Relaxed structures from a DFT study of the reaction F* + H* → HF(g) (recombinative desorption) at two neighbouring top atoms (Ge-F and Ge-H) on otherwise H-covered Ge(111)

They can include metastable forms and reference structures, such as a clean host or a free molecule. Learned potentials proposed many of the starting structures, and made any amorphous part.

A slab (FGe72H17), relaxed in r2SCAN+rVV10 with the first 27 atoms held:
90
Lattice="12.0007 0 0 -6.0004 10.3929 0 0 0 27.5" pbc="T T F"
H 0 0 6
H 4 0 6
H 8.001 0 6
H -2 3.464 6
H 2 3.464 6
H 6 3.464 6
H -4 6.929 6
H 0 6.929 6
H 4 6.929 6
Ge 0 0 7.54
Ge 4 0 7.54
Ge 8.001 0 7.54
Ge -2 3.464 7.54
Ge 2 3.464 7.54
Ge 6 3.464 7.54
Ge -4 6.929 7.54
Ge 0 6.929 7.54
Ge 4 6.929 7.54
Ge 0 2.309 8.357
Ge 4 2.309 8.357
Ge 8.001 2.309 8.357
Ge -2 5.774 8.357
Ge 2 5.774 8.357
Ge 6 5.774 8.357
Ge -4 9.238 8.357
Ge 0 9.238 8.357
Ge 4 9.238 8.357
Ge 0.002 2.308 10.794
Ge 4.003 2.308 10.795
Ge 8.003 2.308 10.794
Ge -1.998 5.772 10.795
Ge 2.002 5.772 10.794
Ge 6.003 5.772 10.795
Ge -3.998 9.237 10.793
Ge 0.002 9.237 10.794
Ge 4.003 9.237 10.794
Ge 2.004 1.152 11.61
Ge 6.005 1.152 11.612
Ge 10.005 1.152 11.612
Ge 0.004 4.617 11.612
Ge 4.004 4.617 11.612
Ge 8.004 4.617 11.612
Ge -1.997 8.081 11.61
Ge 2.004 8.081 11.612
Ge 6.005 8.081 11.61
Ge 2.006 1.147 14.055
Ge 6.007 1.151 14.058
Ge 10.007 1.151 14.058
Ge 0.005 4.615 14.058
Ge 4.007 4.615 14.059
Ge 8.007 4.615 14.058
Ge -1.998 8.082 14.055
Ge 2.006 8.081 14.058
Ge 6.01 8.081 14.055
Ge -1.993 3.459 14.877
Ge 2.008 3.457 14.872
Ge 6.009 3.459 14.877
Ge -3.993 6.923 14.877
Ge 0.005 6.926 14.871
Ge 4.011 6.926 14.871
Ge -5.993 10.388 14.878
Ge -1.992 10.389 14.877
Ge 2.008 10.389 14.877
Ge 2.01 3.431 17.317
Ge -1.991 3.458 17.318
Ge 6.011 3.458 17.318
Ge -3.991 6.924 17.318
Ge -0.015 6.937 17.315
Ge 4.034 6.936 17.316
Ge -5.991 10.387 17.319
Ge -1.991 10.387 17.318
Ge 2.009 10.387 17.319
Ge 2.01 5.768 18.016
Ge 0.004 2.299 18.108
Ge 4.018 2.299 18.107
Ge 8.012 2.303 18.102
Ge -1.996 5.764 18.106
Ge 6.018 5.764 18.107
Ge -3.99 9.232 18.102
Ge 0.01 9.239 18.107
Ge 4.011 9.239 18.108
H 0.01 2.295 19.648
H 4.017 2.295 19.647
H 8.014 2.302 19.643
H -1.994 5.767 19.646
H 6.021 5.767 19.647
H -3.987 9.231 19.643
H 0.008 9.236 19.647
H 4.018 9.234 19.647
F 2.012 5.767 19.782

A slab (FGe72H19), relaxed in r2SCAN+rVV10 with the first 27 atoms held:
92
Lattice="12.0007 0 0 -6.0004 10.3929 0 0 0 27.5" pbc="T T F"
H 0 0 6
H 4 0 6
H 8.001 0 6
H -2 3.464 6
H 2 3.464 6
H 6 3.464 6
H -4 6.929 6
H 0 6.929 6
H 4 6.929 6
Ge 0 0 7.54
Ge 4 0 7.54
Ge 8.001 0 7.54
Ge -2 3.464 7.54
Ge 2 3.464 7.54
Ge 6 3.464 7.54
Ge -4 6.929 7.54
Ge 0 6.929 7.54
Ge 4 6.929 7.54
Ge 0 2.309 8.357
Ge 4 2.309 8.357
Ge 8.001 2.309 8.357
Ge -2 5.774 8.357
Ge 2 5.774 8.357
Ge 6 5.774 8.357
Ge -4 9.238 8.357
Ge 0 9.238 8.357
Ge 4 9.238 8.357
Ge 0.003 2.309 10.795
Ge 4.004 2.309 10.794
Ge 8.003 2.309 10.794
Ge -1.997 5.773 10.795
Ge 2.002 5.773 10.795
Ge 6.003 5.771 10.793
Ge -3.996 9.238 10.795
Ge 0.003 9.238 10.794
Ge 4.001 9.238 10.794
Ge 2.005 1.155 11.612
Ge 6.005 1.153 11.611
Ge 10.004 1.155 11.611
Ge 0.004 4.618 11.615
Ge 4.004 4.616 11.611
Ge 8.005 4.617 11.611
Ge -1.994 8.081 11.613
Ge 2.003 8.082 11.612
Ge 6.005 8.081 11.603
Ge 6.007 8.079 14.045
Ge 2.01 1.155 14.058
Ge 6.007 1.153 14.057
Ge 10.005 1.155 14.058
Ge 0.007 4.619 14.063
Ge 4.008 4.616 14.057
Ge 8.007 4.616 14.057
Ge -1.99 8.08 14.059
Ge 2.004 8.08 14.058
Ge -1.992 3.464 14.88
Ge 2.009 3.463 14.881
Ge 6.009 3.461 14.877
Ge -3.993 6.927 14.867
Ge 0.009 6.925 14.889
Ge 4.01 6.927 14.865
Ge -5.992 10.386 14.859
Ge -1.991 10.389 14.876
Ge 2.008 10.389 14.875
Ge -2.001 3.471 17.325
Ge 2.021 3.471 17.326
Ge 6.01 3.463 17.319
Ge -3.99 6.923 17.304
Ge 0.011 6.921 17.335
Ge 4.01 6.922 17.302
Ge -1.987 10.388 17.317
Ge 2.009 10.388 17.316
Ge 6.011 10.366 17.296
Ge 0.011 2.289 18.049
Ge 4.015 2.302 18.105
Ge 8.009 2.302 18.104
Ge -1.996 5.779 18.115
Ge 2.02 5.779 18.116
Ge 6.011 5.774 18.093
Ge -3.985 9.229 18.094
Ge 0.012 9.234 18.106
Ge 4.01 9.228 18.092
H 0.018 2.209 19.61
H 4.017 2.299 19.647
H 8.011 2.299 19.645
H 6.013 5.779 19.634
H -3.997 9.233 19.636
H 0.014 9.244 19.647
H 4.025 9.228 19.634
H -2.036 5.793 19.65
H 2.065 5.792 19.651
H 0.001 3.629 20.436
F 0.032 4.479 20.82

A slab (FGe72H17), relaxed in r2SCAN+rVV10 with the first 27 atoms held:
90
Lattice="12.0007 0 0 -6.0004 10.3929 0 0 0 27.5" pbc="T T F"
H 0 0 6
H 4 0 6
H 8.001 0 6
H -2 3.464 6
H 2 3.464 6
H 6 3.464 6
H -4 6.929 6
H 0 6.929 6
H 4 6.929 6
Ge 0 0 7.54
Ge 4 0 7.54
Ge 8.001 0 7.54
Ge -2 3.464 7.54
Ge 2 3.464 7.54
Ge 6 3.464 7.54
Ge -4 6.929 7.54
Ge 0 6.929 7.54
Ge 4 6.929 7.54
Ge 0 2.309 8.357
Ge 4 2.309 8.357
Ge 8.001 2.309 8.357
Ge -2 5.774 8.357
Ge 2 5.774 8.357
Ge 6 5.774 8.357
Ge -4 9.238 8.357
Ge 0 9.238 8.357
Ge 4 9.238 8.357
Ge 0.002 2.308 10.796
Ge 4.004 2.307 10.795
Ge 8.002 2.307 10.794
Ge -1.998 5.773 10.795
Ge 2.002 5.774 10.796
Ge 6.003 5.771 10.793
Ge -3.995 9.237 10.794
Ge 0.003 9.237 10.794
Ge 4.002 9.236 10.794
Ge 2.004 1.154 11.611
Ge 6.005 1.152 11.613
Ge 10.004 1.152 11.613
Ge 0.004 4.617 11.614
Ge 4.002 4.616 11.611
Ge 8.005 4.615 11.609
Ge -1.993 8.081 11.611
Ge 2.003 8.081 11.615
Ge 6.005 8.081 11.604
Ge 6.011 8.076 14.048
Ge 2.008 1.149 14.062
Ge 6.008 1.151 14.058
Ge 10.006 1.15 14.062
Ge 0.002 4.621 14.067
Ge 4.009 4.618 14.061
Ge 8.001 4.616 14.054
Ge -1.993 8.081 14.057
Ge 2.006 8.079 14.063
Ge -1.994 3.459 14.874
Ge 2.002 3.464 14.872
Ge 6.008 3.458 14.876
Ge -3.99 6.924 14.867
Ge 0.01 6.926 14.888
Ge 4.01 6.925 14.871
Ge -5.992 10.386 14.866
Ge -1.99 10.388 14.876
Ge 2.007 10.387 14.88
Ge -1.987 3.459 17.33
Ge 2.014 3.468 17.344
Ge 6.012 3.459 17.316
Ge -3.984 6.916 17.302
Ge 0.02 6.914 17.345
Ge 4.01 6.916 17.323
Ge -5.987 10.375 17.319
Ge -1.986 10.385 17.314
Ge 2.011 10.384 17.32
Ge 0.015 2.287 18.081
Ge 4.018 2.298 18.098
Ge 8.011 2.301 18.098
Ge -1.99 5.769 18.11
Ge 2.022 5.77 18.145
Ge 6.019 5.769 18.093
Ge -3.981 9.221 18.092
Ge 0.012 9.23 18.103
Ge 4.012 9.226 18.098
H 4.033 2.29 19.638
H 8.006 2.303 19.639
H -2.031 5.779 19.646
H 6.034 5.77 19.634
H -3.981 9.212 19.632
H 0.008 9.248 19.644
H 4.02 9.229 19.639
H 0.172 3.526 20.206
F 0.252 4.316 20.701
